DFT results

Crystal, Symmetry, Functional, Result
Y6Mg2C, "C2/m, No. 12", r²SCAN, nearest neighbours (Y–C) 2.44 Å; nearest neighbours (Y–Mg) 3.24 Å
Ag6TeS2, "C2/c, No. 15", r²SCAN, nearest neighbours (Ag–S) 2.45 Å; nearest neighbours (Ag–Te) 2.72 Å
YbSi2, "P6/mmm, No. 191", r²SCAN, nearest neighbours (Si–Si) 2.31 Å; nearest neighbours (Yb–Si) 3.04 Å
UTe2Cl2, "C2/m, No. 12", r2SCAN+rVV10, nearest neighbours (U–Cl) 2.71 Å; nearest neighbours (Te–Te) 2.72 Å
RuBi4Br2, "C2/m, No. 12", r2SCAN+rVV10, nearest neighbours (Ru–Bi) 2.76 Å; nearest neighbours (Bi–Br) 2.96 Å
KTl, "Cmce, No. 64", r²SCAN, nearest neighbours (Tl–Tl) 3.07 Å; nearest neighbours (K–Tl) 3.63 Å
Sc3Ag3Sb4, "I-43d, No. 220", r²SCAN, nearest neighbours (Ag–Sb) 2.73 Å; nearest neighbours (Sc–Ag) 2.96 Å
Tl3ErSc2Se6, C2/m, r2SCAN+rVV10, nearest neighbours (Sc–Se) 2.72 Å; nearest neighbours (Er–Se) 2.81 Å; nearest neighbours (Tl–Se) 3.23 Å
WNi9Sb2, "P4/mmm, No. 123", r²SCAN, nearest neighbours (Ni–Ni) 2.51 Å; nearest neighbours (W–Ni) 2.51 Å; nearest neighbours (Ni–Sb) 2.58 Å
Na2NdDyS4, "P2/m, No. 10", r²SCAN, nearest neighbours (Dy–S) 2.76 Å; nearest neighbours (Nd–S) 2.83 Å; nearest neighbours (Na–S) 2.90 Å
KCaRhH6, "F-43m, No. 216", r²SCAN, nearest neighbours (Rh–H) 1.66 Å; nearest neighbours (Ca–H) 2.66 Å; nearest neighbours (K–H) 2.66 Å
Cs5FeO4, "P21/c, No. 14", r2SCAN+U+rVV10, nearest neighbours (Fe–O) 1.90 Å; nearest neighbours (Cs–O) 2.75 Å
Hf3Cu2Al3, "Cmcm, No. 63", r²SCAN, nearest neighbours (Cu–Al) 2.39 Å; nearest neighbours (Hf–Al) 2.79 Å
UAuGa, "P63/mmc, No. 194", r²SCAN, nearest neighbours (Au–Ga) 2.77 Å; nearest neighbours (U–U) 2.97 Å
Nb2Ir2In, "P4/mbm, No. 127", r²SCAN, nearest neighbours (Nb–Ir) 2.70 Å; nearest neighbours (In–In) 2.94 Å
Ba4SiI4, C2/m, r2SCAN+rVV10, nearest neighbours (Ba–Si) 3.20 Å; nearest neighbours (Ba–I) 3.50 Å